Simulation summary

| formula | symmetry | theory | net magnetic moment [μB/atom] |
|---|---|---|---|
| Br3CsInO4Re | P1 | hybrid DFT (HSE06) | 0.0 |
| Bi2InRh3 | P-6m2 | rev-vdW-DF2 | 0.0 |
| CoS4Zn3 | I-42m | DFT (r2SCAN) | 0.0 |
| C2NSc2W | P-3m1 | revTPSS | 0.0 |
| ordered Na0.2Li0.8F | R-3m | DFT (r2SCAN) | 0.0 |
| Al7Ta3N12 | P31m | DFT (PBEsol) | 0.0 |
| TlAg2Ga3Al4Se12 | P21 | DFT (r2SCAN) | 0.0 |
| LuMgHf2N4 | Imma | DFT (PBEsol) | 0.0 |